{"compound": "Al6C3N2", "space_group": "R-3m", "system": "Te substitutional on N (TeN), 1 in 8", "method": "HISS", "remark": "doubtful", "net μ_spin per cell [Bohr magnetons]": 0.500, "largest local magnetic moment (spin contribution) [Bohr magnetons]": 0.023}
{"compound": "LiScI4", "space_group": "C2/m", "system": "S substitutional on I (SI) (next to 1 Li and 2 Sc), 1 in 24", "method": "DFT-LDA", "remark": "doubtful: it includes the strain energy of another functional's geometry", "ΔE_sub [eV]": 1.21}
{"compound": "FeIn2Se4", "space_group": "I-42m", "system": "(101) surface, 5.1 Å film", "method": "r2SCAN+rVV10", "largest local magnetic moment (spin contribution) [Bohr magnetons]": 3.416}
{"compound": "NiAuSnBi", "space_group": "P3m1", "method": "DFT (PBEsol)", "B_0 [GPa]": 100}
{"compound": "cubic BaMoO3", "system": "Se substitutional on Mo (SeMo), 25% Se", "method": "r2SCAN+SOC", "remark": "doubtful: the average over energy may be far from the value at the Fermi level itself, and can even change the other way", "D(E) averaged from about 0.4 eV below to about 0.4 eV above E_F [states/eV per atom]": 0.340}
{"compound": "(110) CrPd3Au surface", "space_group": "C2/c", "system": "8.6 Å film", "method": "HSE06 hybrid DFT", "remark": "not the ground state", "workfunction [eV]": 4.83}
{"compound": "TiCu2Al", "space_group": "Fm-3m", "system": "Ga substitutional on Al (GaAl), 1 in 8", "method": "r2SCAN+SOC", "D(E) averaged from about 0.4 eV below to about 0.4 eV above E_F [states/eV per atom]": 0.421}
{"compound": "Ga2Mg5Bi", "space_group": "I4/mmm", "method": "PET-MAD-S 1.6 (machine-learned potential)", "formation energy from the elements [eV atom⁻¹]": -0.07}